[DFT (LDA)] 3R-CuLaO2, P-on-Cu substitution (P_{Cu}), 1 of 8 replaced: calculated maximum bandgap in the neighbourhood of the Fermi energy = 1.216 eV, calculated energy gap between occupied and unoccupied states = 1.216 eV
[DFT-HSE06] CuSr(11-20) in R-3m, 8.5-Å-thick slab: E_vac − E_F = 2.78 eV